First-principles data

Compound	System	Functional	Remark	Gain of s electrons in the atom's sphere (relative to the same atom without the defect)
non-crystalline InGaZnO4	Zn atom (with a share of the trapped electrons; neighbours O at 1.99, 2.00 and 2.18 Å; nearest metal Ga at 2.51 Å; 1.81 Å from the defect) at an O vacancy (charge 0; the missing O was bonded to 1 In, 1 Ga and 2 Zn; nearest metals Ga at 1.7 Å, Zn at 1.8 Å, Zn at 2.3 Å, In at 2.4 Å and Zn at 3.2 Å)	r²SCAN	a learned potential made the glass	0.09